Simulation summary

Q: What does HSE06 on r2SCAN geometries give for an interstitial Mn atom in organosilicate glass (SiCOH) with a single methyl group per Si (charge state +1, E_F at midgap, averaged over the lowest-energy site of each cell) (remark: not checked against measurements; the glass is a bond-switching model)?
A: The solution energy (against a free Mn atom) is -0.56 eV.

Q: What does DFT (r2SCAN) give for the bound F–vacancy pair, with the vacancy on the Ti site, in cubic CTi (#225) (F in a Ti vacancy surrounded by 5 Ti and 2 C, C host atoms displaced from ideal sites, vacancy creation included, F supplied by HF decomposition to H₂, removed Ti to pure Ti) (remark: not checked against measurements)?
A: The solution energy (without zero-point energy) is 4.51 eV and the solution energy (with zero-point energy) is 4.46 eV.

Q: What does RPBE on r2SCAN geometries give for tin at an interstitial site in hexagonal MoP (#187) (remark: not checked against measurements; it pushes an atom of P off its site)?
A: The solution energy (against bulk Sn) is 7.29 eV.

Task: estimate the PBEsol on r2SCAN geometries result for Sn_i in amorphous Cu₅₀Zr₅₀ (initially placed in the largest voids and relaxed, averaged over sites) (remark: not checked against measurements; a learned potential made the glass).
Answer: solution energy (against bulk Sn) -0.47 eV

Task: estimate the DFT (r2SCAN) result for substitutional rhodium on the molybdenum site in orthorhombic CMo₂ (#60) (remark: not checked against measurements).
Answer: solution energy (against bulk Rh and bulk Mo) 0.90 eV

Q: What does r2SCAN+rVV10 on rescaled r2SCAN geometries give for the bound C–vacancy pair, with the vacancy on the Si site, in cubic Mo₃Si (#223) (C–Mo coordination number 6, E_f(V_Si) included, reference states: diamond and elemental Si) (remark: not checked against measurements)?
A: The solution energy (without zero-point energy) is 4.76 eV.

Task: estimate the optB86b-vdW on r2SCAN geometries result for Ti on V's site in V2N (P-31m) (remark: not checked against measurements).
Answer: solution energy (against bulk Ti and bulk V) -0.56 eV

Task: estimate the PBEsol on r2SCAN geometries result for substitutional zirconium on the nickel site in cubic Ni₃Si (#221) (Δμ_i ≤ 0 and vacancy E_f ≥ 0 as the only bounds on the rich limits, no limits from other compounds) (remark: not checked against measurements).
Answer: solution energy (Ni-rich, Zr from bulk Zr) 1.06 eV and solution energy (Si-rich, Zr from bulk Zr) 0.36 eV

Q: What does r2SCAN+rVV10 give for one N2 molecule in a-CaMgSi₂O₆ (lowest-energy solute site in one amorphous cell, centred 2.26 Å from the nearest atom of the solute-free host, minimum solute–host separation r(N–O) = 2.43 Å) (remark: not checked against measurements; a learned potential made the glass)?
A: The solution energy (from the free gas, negative if bound) is 0.49 eV and the zero-point correction to the solution energy is 0.07 eV.

Task: estimate the r2SCAN+rVV10 on rescaled r2SCAN geometries result for the bound S–vacancy pair, with the vacancy on the Ni site, in trigonal Al₃Ni₂ (#164) (S uptake from H₂S with H₂ evolution, at a site bordered by 7 Al, counting the cost of creating the vacancy by moving one Ni to its elemental phase) (remark: not checked against measurements).
Answer: solution energy (without zero-point energy) 2.11 eV and solution energy (with zero-point energy from r2SCAN) 2.02 eV

Q: What does optB86b-vdW on r2SCAN geometries give for Si on Rh's site in RhAl (Pm-3m) (remark: not checked against measurements)?
A: The solution energy (against bulk Si and bulk Rh) is 3.49 eV.

Q: What does PBEsol on r2SCAN geometries give for Ni_i in amorphous LaAlO₃ (charge state +2, E_F at midgap, averaged over the lowest-energy site of each cell) (remark: not checked against measurements; a learned potential made the glass; this method may prefer other sites)?
A: The solution energy (against bulk Ni) is 1.62 eV and the solution energy (against a free Ni atom) is -3.84 eV.

Q: What does PBEsol on r2SCAN geometries give for an additional silver atom in an amorphous SiOCN matrix containing 11% hydrogen (charge state +1, E_F at midgap, averaged over the lowest-energy site of each cell) (remark: not checked against measurements; the glass is a bond-switching model)?
A: The solution energy (against bulk Ag) is 2.19 eV and the solution energy (against a free Ag atom) is -0.89 eV.

Task: estimate the r2SCAN+rVV10 on r2SCAN geometries result for Pt_i in amorphous Si₂N₂O (charge state +1, E_F at midgap, averaged over the lowest-energy site of each cell) (remark: not checked against measurements; a learned potential made the glass; the guest binds to a flaw of the glass in some cells).
Answer: solution energy (against bulk Pt) 2.94 eV and solution energy (against a free Pt atom) -3.17 eV

Task: estimate the RPBE on rescaled r2SCAN geometries result for argon at an interstitial site in cubic AlMo₃ (#223) (most favorable site, Ar coordination: 3 Mo + 2 Al, reference state: Ar(g)) (remark: not checked against measurements).
Answer: solution energy (without zero-point energy) 12.57 eV and solution energy (with zero-point energy from r2SCAN) 12.62 eV

Task: estimate the HSE06 on r2SCAN geometries result for Ni_i in amorphous TiO₂ (charge state +3, E_F at midgap, averaged over the lowest-energy site of each cell) (remark: not checked against measurements; a learned potential made the glass).
Answer: solution energy (against a free Ni atom) -4.77 eV